Compound, Symmetry, Case, Functional, Remark, Result
clean C54-TiSi₂(001), -, "surface Si atom (bonded to 3 Si and 4 Ti, and to Al of the adsorbate; 0.6 Å below the adsorbate-free surface's top heavy atom) beside intact adsorbed AlMe2(OiPr), coverage = 0.64/nm2", PBEsol ΔSCF on r2SCAN+rVV10 geometries, "its lab check passed, but had no case like this; the thin slab distorts; the surface is metastable, as it has a lower form; a bond of the surface opens", binding energy Eb of the silicon 2p3/2 level with respect to the Fermi energy after calibration to one experimental line 99.14 eV; Si 2p3/2 CLS relative to the substrate component -0.02 eV
aqueous half-reaction [MoO2Cl2(H2O)2] + e⁻ ⇌ [MoOCl2(OH)2(H2O)]⁻, -, -, ωB97M-V/SMD//B3LYP-D4 with no outer waters and a literature proton hydration energy, this method missed its lab check; the method's mean absolute error on like measurements is 0.49 V, E° vs SHE 0.59 V
monoclinic hafnium oxide, -, "interstitial Co atom (Coᵢ), spin-polarized, total moment 1 μB at charge state 0 and 0 μB at charge state -1", DFT-r2SCAN, such values missed their lab check, "relaxation energy in charge state 0, from the equilibrium geometry of charge state -1 0.88 eV; SHR in charge state 0, from the geometry of charge state -1 26; effective phonon energy ħΩ in charge state 0, along the 0/-1 configuration coordinate 26 meV; relaxation energy in charge state -1, from the equilibrium geometry of charge state 0 0.86 eV; SHR in charge state -1, from the geometry of charge state 0 25; effective phonon energy ħΩ in charge state -1, along the 0/-1 configuration coordinate 26 meV"
corundum (alumina), -, "Zr substitutional on Al (Zr_Al), charge -1, spin 1, about C3 symmetry, nucleus: Zr with 6 O at 2.12 to 2.23 Å, part of the defect and with the most spin", DD-PBE0 on HSE06 geometries, "hardly checked against measurements for such a metal; the orbital term is left out, and may be large; the isotropic part lacks core polarization", axial hyperfine parameter b of ⁹¹Zr (defined by A∥ = a + 2b) 8.78 MHz
amorphous In-Ga-Zn oxide (In:Ga:Zn = 3:1:1), -, "Zn atom (bonded to 4 O at 1.95 to 2.04 Å), defect-free, quenched sample 4", DFT-r2SCAN, such values missed their lab check; a learned potential made the glass, ⁶⁷Zn quadrupole coupling C_Q (eQV_zz/h) -14.3 MHz; quadrupolar asymmetry parameter ηQ 0.27
SiO₂ on biaxially strained Si₀.₇₅Ge₀.₂₅(001) (in-plane lattice constant of Si), -, "Si dangling bond (backed by two Si and one Ge, a centre of the Pb family) near the interface, 0.9 Å into the Si0.75Ge0.25 from interface 1, total charge 0, reaction: Si-H + H′2 → Si-H′ + HH′", DFT-HSE06, one path at one site in one model; this method missed its lab check, initial-state energy EIS referenced to the isolated neutral passivated dangling bond and H₂(g) 0.14 eV; transition-state energy relative to the isolated neutral passivated site and gas-phase H₂ 2.67 eV; energy of the final state with respect to the neutral passivated site alone and a free H₂ molecule 0.25 eV
bare bixbyite In2O3(111), -, "C atom (in C3H9Si; bonded to 3 H and Si; C-Si 1.86 Å; one of 2 alike) of the adsorbed product of the step SiMe3(NMe2) → SiMe3* + NMe2*, coverage 0.56 per nm²", HSE06 ΔSCF on r2SCAN+rVV10 geometries, not checked against measurements; the product may have lower forms, ΔEB(C 1s) relative to C bound to one Si and 3 H in gaseous (CH3)3SiN(CH3)2 -0.62 eV
solid Ga(iPr-guan)2(NMe2), -, "molecular crystal, space group P21/c, 4 formula units per primitive cell", rev-vdW-DF2, this method missed its lab check on differences between like compounds; this functional's sublimation energies depend on the pseudopotentials, "ΔE_sub (static, no vibrations) 130.9 kJ/mol; approximate solid-to-gas enthalpy change at 298 K (static energy change − 2RT) 126.0 kJ/mol; energy required to separate the crystal into isolated molecules frozen at their crystal geometry 137.8 kJ/mol; ΔE_relax (isolated molecule, crystal geometry → optimized geometry) -6.8 kJ/mol"
YPdGe, Imm2, "r2SCAN structure, axes a < c < b", LAK, -, Sharvin conductance per unit area through the (001) plane 0.211 ×10¹⁵ S/m²; Sharvin conductance per unit area through the (100) plane 0.419 ×10¹⁵ S/m²; Sharvin conductance per unit area through the (010) plane 0.201 ×10¹⁵ S/m²; Sharvin conductance per unit area through the (110) plane 0.413 ×10¹⁵ S/m²; Sharvin conductance per unit area through the (101) plane 0.380 ×10¹⁵ S/m²; Sharvin conductance per unit area through the (011) plane 0.214 ×10¹⁵ S/m²
amorphous In-Ga-Zn oxide (In:Ga:Zn = 3:1:2), -, "O atom (neighbours Zn at 2.04 Å (which has 4 O), In at 2.07 Å (6 O), In at 2.24 Å (5 O), In at 2.29 Å (5 O); 2.71 Å from the defect) at an O vacancy (charge 0; the missing O was bonded to 3 In; nearest metals In at 1.3 Å, In at 1.9 Å, In at 2.6 Å, In at 3.6 Å and Zn at 3.8 Å)", r2SCAN ΔSCF, not checked against measurements; a learned potential made the glass, O 1s core-level shift (CLS) from the mean O binding energy in the pristine film -0.20 eV
polar orthorhombic (Pca21) HfO2 with Sr on 3.12% of the cation sites and compensating vacancies on 1.56% of the O sites, -, "(111) film at -3% biaxial strain, one quasi-random Hf31SrO63 cell", r2SCAN+rVV10, -, average Born effective charge of Sr 2.68 e; average Born effective charge of Hf 5.17 e; average Born effective charge of O -2.59 e
CHOH on Al-terminated θ-CuAl₂(001), -, -, r2SCAN+rVV10//rev-vdW-DF2, the same calculation in rev-vdW-DF2 missed its lab check, "ΔEf (vs. CH₄(g), H₂O(g), H₂(g)) 0.87 eV"
amorphous phase of In-Ga-Zn-O with 1:1:4 cation stoichiometry, -, "O atom (bonded to 1 In and 3 Zn at 1.94 to 2.13 Å), non-defective cell, melt-quench realization 1", r2SCAN with semicore states, such values missed their lab check; a learned potential made the glass, nuclear quadrupole coupling constant C_Q of ¹⁷O 3.70 MHz
amorphous indium gallium oxide (In:Ga = 1:5 in atomic ratio) with interstitial hydrogen, -, "N = 180 atoms, sample 3", HSE06 + transition-state theory with r2SCAN prefactors, "a learned potential made the glass; the activation energy is too high, to judge by measurements", "diffusion activation energy of the defect (charge state +1, 100–400 °C) 1.63 eV; log D0 (base 10, D0 in cm²/s) from the Arrhenius relation D = D0 exp(-Ea/kT), q = +1, 100 to 400 °C -0.5"
NH₃⁺ + TiF₃ + 2e⁻ fragmentation channel of gas-phase TiF₃(NH₃) under electron impact, -, -, ωB97M-V//ωB97X-D3(BJ), not checked against measurements, reaction threshold energy from thermochemistry at 0 K 11.14 eV
rock salt yttrium monosulfide, -, relaxed using the r2SCAN functional, HSE06 + Boltzmann transport with a constant mean free path, the same calculation in r2SCAN missed its lab check, apparent carrier conc. n_Hall at 295 K (from magnitude of avg. RH) 3.00 ×10²² cm⁻³; ratio of Hall mobility to mean free path (in nm) at 295 K 2.07 cm²/Vs
non-crystalline Si₃N₄, -, "reaction Si-N + H2 → Si-H + H-N of one molecule with one Si-N bond, for one representative 1.74 Å Si–N bond, attacked Si coordinated by 4 N, leaving N by 3 Si, at 109° and 130° to the breaking bond", r2SCAN+rVV10, this method missed its lab check on reaction energies; a learned potential made the glass; the attacked bond doesn't fully break, reaction energy relative to the gas-phase molecule and the pristine glass (negative = exothermic) 1.51 eV
"I-covered NiAl(110) at a coverage of 13.0 I atoms/nm², starting from the clean surface", -, "removal of one surface atom as Ni(g), surface unit cell of 0.92 nm²", rev-vdW-DF2//r2SCAN+rVV10, "not checked against measurements; a rebuilt layer, which a real surface needn't reach; an upper bound", "energy cost of removal at the easiest site found, with any ligands abstracted from the surface 3.71 eV"
the aqueous cleavage of the Si-Si bond of SiF-Si across the dimer of a nine-atom cage cut from Si(100) and capped with H (a cluster model of silicon) by HF2⁻, -, "3 further explicit waters, etchant at 1 mol/L, associative path", ωB97M-V/C-PCM//B3LYP-D4, this method missed its lab check, Gibbs free energy barrier at 25 °C (largest rise from the reactants or any preceding minimum) 56.1 kJ/mol; log10 of the per-bond transition state theory rate in s⁻¹ at 25 °C in 1 M etchant 3.0
elementary step C₂H₂_ad → 2 CH_ad on Rh(111) with a Si precoverage of 15.9 × 10¹⁴ atoms/cm², -, 1.01 nm² surface supercell, r2SCAN+rVV10//rev-vdW-DF2, the same calculation in rev-vdW-DF2 missed its lab check on clean surfaces' barriers; the slab's lower magnetic state isn't used, forward activation barrier from the adsorbed reactant 0.98 eV; reverse barrier referenced to the products adsorbed separately 1.62 eV; transition-state energy referenced to the vapor-phase reactant -1.43 eV
adsorbate-free Ir (111) facet, -, "S atom (bonded to C) of intact adsorbed COS, coverage = 0.98/nm2", r2SCAN+rVV10, "at best metastable, as a reacted form is lower", d_S-C 1.67 angstrom; Δz above the uppermost heavy atom of the adsorbate-free surface 2.6 angstrom
"a single Cu adatom at an A step (with a square microfacet), with Al in every second site of its edge, of Cu(111)", -, -, transition-state theory on RPBE with r2SCAN+rVV10's prefactor, the same calculation in r2SCAN+rVV10 missed its lab check on barriers; the added element's arrangement is assumed, rate constant k(25 °C) per path for hops along the step's lower edge 2.3e+06 s⁻¹; rate constant k(100 °C) per path for hops along the step's lower edge 4.1e+07 s⁻¹; rate constant k(250 °C) per path for hops along the step's lower edge 1.1e+09 s⁻¹; rate constant k(400 °C) per path for hops along the step's lower edge 6.8e+09 s⁻¹
SiFI₃* ⟶ SiI₃* + F* dissociation on the mixed Ru/Si-terminated (110) facet of RuSi (CsCl type), -, -, harmonic transition-state theory on rev-vdW-DF2, "this method missed its lab check on barriers; only an estimate, as no saddle converged; further bonds break past the saddle", log10 k_fwd (s⁻¹) at 200 °C 9.5; log10 k_fwd (s⁻¹) at 300 °C 10.2; log10 k_fwd (s⁻¹) at 400 °C 10.6; base-10 logarithm of the per-site reverse rate constant in s⁻¹ at 300 °C and unit coverages 1.7; reactive sticking coefficient at 300 °C (log10) 0.0
Ru(0001)/β-Si₃N₄(0001) CSL heterointerface containing Si, -, "solute occupying an Ru site 3.1 Å from the interface plane, one per 1.58 nm², surface cells matched 25:3, rotated by 30°, Si₃N₄ strained 2.6% and 2.6%", DFT-r2SCAN, "not checked against measurements; an idealized interface, with no sites tried inside the Si3N4", "solute binding energy relative to a substitutional site in bulk Ru, negative if bound -0.15 eV"